First-principles data

Q: What does r²SCAN+rVV10 on rev-vdW-DF2 geometries give for an ordered monolayer of the thiol C10H5F17S (R-SH → RS* + ½ H2, R = 1H,1H,2H,2H-perfluorodecyl) on bare Cu(111) substrate (molecular coverage 2.6 nm⁻², 1 per periodic cell) (remark: not checked against measurements)?
A: The work function of the bare surface is 4.97 eV.